r2SCAN on r2SCAN+rVV10 geometries gives an F atom (in C5H2F6O2; bonded to C; F-C 1.33 Å; one of 3 alike) of reacted hexafluoroacetylacetone (enol) (inserted into a surface Si-Si bond) on Si(100)-(2×1) with the dangling bond of every dimer atom saturated by one F (coverage 0.85 × 10¹⁴ cm⁻²) (remark: other products may be lower) a net Bader charge of the fluorine atom in the ground state of -0.66 e, a Bader charge of F with the core hole (hole charge included) of 0.07 e, an adsorbate's uptake of Bader electrons in response to core ionisation (overstates the charge transfer) of 0.15 and a range (max − min) of F 1s shifts over like atoms in the initial-state approximation of 0.24 eV.